Computed values

| Crystal | System | Theory | Remark | Result |
|---|---|---|---|---|
| α-cristobalite SiO2(101) with 4.9 single silanols per nm² | reaction O-H* + FeCp2 → O-Fe(C5H5)* + CpH (first ligand exchange), 1.63 nm² cell | ωB97M-V//r2SCAN+rVV10 | not checked against measurements; the path was followed in a higher electronic state | E$_{rxn}$ with the gaseous product still adsorbed, relative to the separated reactants 0.44 eV; desorption energy of the gaseous product 0.17 eV |
| ($\bar{1}$11)-oriented monoclinic HfO$_{2}$ with a hydroxylated surface holding 2.3 terminal OH, 2.3 bridged OH and 2.3 H$_{2}$O per square nanometre | Si atom (in SiH3; bonded to 3 H, and to O of the surface) of the adsorbed product of the step O-H* + SiH3(NiPr2) → O-SiH3* + HNiPr2, at a coverage of 0.76/nm² | PBEsol ΔSCF on r2SCAN+rVV10 geometries | not checked against measurements; the product may have lower forms | Si 2p3/2 core-level shift (CLS) referenced to Si coordinated by 3 H and N in gas-phase SiH$_{3}$(NiPr$_{2}$) -0.39 eV |